| Crystal | Symmetry | System | Method | Remark | Result |
|---|---|---|---|---|---|
| zinc blende ZnS | - | Br substituting for S (BrS) | r2SCAN with HSE06 band edges + a hydrogenic model with r2SCAN's band mass | the host's gap may be too narrow; this method missed its lab check | transition level above valence band (+1/0) 3.34 eV; transition level below conduction band (+1/0) 0.04 eV |
| zinc blende gallium phosphide | - | Sb substituting for Ga (SbGa), N↑ − N↓ equivalent to 0 μB at q = 0 and 1 μB at q = -1 | r²SCAN | one charge would lose its carrier to a band; this method missed its lab check | transition level above valence band (0/-1) 1.85 eV; transition level below conduction band (0/-1) 0.00 eV |
| m-zirconia | - | As substituting for O (AsO), oxygen site having 4 zirconium neighbours, mean distance 2.21 Å, excess of spin-up over spin-down worth 0 μB at charge +3 and 1 μB at charge +2, charge +2 relaxed to a metastable form | HSE | it has rearranged away from the named sites; one charge is never the lowest (negative U) | transition level above valence band (+3/+2) 4.42 eV; transition level below conduction band (+3/+2) 0.87 eV |
| diamond cubic Si | Fd-3m | Au on Si's site next to Ga on Si's site, net spin 1 μB at charge +1 and 2 μB at charge 0 | HISS | the spin is unsure; this method missed its lab check | transition level above valence band (+1/0) 0.24 eV; transition level below conduction band (+1/0) 1.18 eV |
| Pd adatom on free-standing monolayer GaS | - | - | HSE | the same atoms are lower as another defect; an unsure charge correction; such values missed their lab check | transition level above valence band (-1/-2) 3.44 eV; transition level below conduction band (-1/-2) -0.20 eV; transition level relative to the vacuum level (-1/-2) -3.33 eV |
| ZrSiO4 | I41/amd | Al on Si's site next to a vacancy of O, in its lowest form at each charge | DD-r2SCAN | not checked against measurements | transition level above valence band (+1/0) 4.54 eV; pressure coefficient of the transition level's height above the valence band (+1/0) -10 meV/GPa; pressure coefficient of the transition level's depth below the conduction band (+1/0) 37 meV/GPa |
| baddeleyite-type hafnium oxide | - | S substituting for O paired with a vacancy on the O sublattice (SO–VO), 3-fold Hf-coordinated O site (mean distance 2.08 Å) and 3-fold Hf-coordinated O site (mean distance 2.08 Å), total magnetic moment 1 μB for q = +3 and 0 μB for q = +2, metastable configuration for q = +3 | r²SCAN | it has rearranged away from the named sites; one charge is never the lowest (negative U); this method missed its lab check | transition level above valence band (+3/+2) 0.11 eV; transition level below conduction band (+3/+2) 4.47 eV |
| rhombohedral lanthanum aluminate | R3̄c, #167 | Sb substituting for Al (SbAl), N↑ − N↓ equivalent to 0 μB at q = +2 and 1 μB at q = +1 | HISS | one charge is never the lowest (negative U); this method missed its lab check | transition level above valence band (+2/+1) 5.82 eV; transition level below conduction band (+2/+1) 0.34 eV |